Within MACE-MPA-0 (machine-learned potential), ordered AlTa0.75Nb0.25O4 (No. 5) is found to have a V/N of 10 A^3/atom. Within EAM (force field), Ta3Mo4 (No. 160) is found to have a V/N of 17 A^3/atom. Within optB86b-vdW, Cu4In3Bi (No. 15) is found to have a near-Fermi-level density of states (DOS, window half-width ≈ 0.4 eV) of 0.363 states/eV per atom. Within HSE, MnFe5Ga4 (No. 123) (remark: doubtful: the cell isn't fully relaxed) is found to have a near-Fermi-level density of states (DOS, window half-width ≈ 0.2 eV) of 0.355 states/eV per atom, a spin polarisation of the electronic states near the Fermi level of -31.35 % and a maximum atom-resolved spin moment of 3.867 Bohr magnetons. A15 V3Pt (No. 223) (+2% biaxial strain in (001), no Poisson relaxation) was studied in MEAM (force field), where its strain energy equals 16.04 meV per atom and its mean biaxial stress (tension positive) equals 8.677 GPa. Within PET-OMAD-S (machine-learned potential), NaBaHgBi (F-43m) is found to have an incompressibility of 26 GPa. Within r²SCAN+rVV10, MoCr4Zn (F-43m) is found to have a near-Fermi-level density of states (DOS, window half-width ≈ 0.2 eV) of 0.392 states/eV per atom. Within HSE, MgIrCuZn (Pmmm) is found to have a near-Fermi-level density of states (DOS, window half-width ≈ 0.2 eV) of 0.209 states/eV per atom and an average Fermi velocity of 8.955 10⁵ m/s. Ba4NiAgO8 (No. 65) was studied in r²SCAN-L, where its calculated energy band gap equals 0.0 eV. Within HSE, Ta5WMn4 (No. 123) (P = 6 GPa) is found to have a calculated energy band gap of 0.0 eV. Rb2AgCrI6 (No. 164) (AFM, alternating (10-10) planes) was studied in HSE, where its net magnetization equals 0.0 μB per atom. Within PBEsol+D3(BJ), CBr3F (Pnma) (remark: doubtful) is found to have an electron band mass of 2.79 m_0. Within HSE, NiPdSn8 (C222) (remark: doubtful) is found to have a near-Fermi-level density of states (DOS, window half-width ≈ 0.2 eV) of 0.276 states/eV per atom. C10H10Cl6IN2P (No. 12) was studied in PET-MAD-S 1.6+D3(BJ) (machine-learned potential), where its V/N equals 15 A^3/atom. Within GGA-PBEsol, ordered In0.125Ga0.375Al0.5N (No. 160) is found to have a V/N of 11 A^3/atom. CaMgPH (R-3m) (+1% biaxial strain in the (0001) plane) was studied in r²SCAN, where its directionally averaged hole effective mass (harmonic mean) equals 0.437 m_0, its strain energy equals 1.429 meV per atom and its mean biaxial stress (tension positive) equals 1.310 GPa.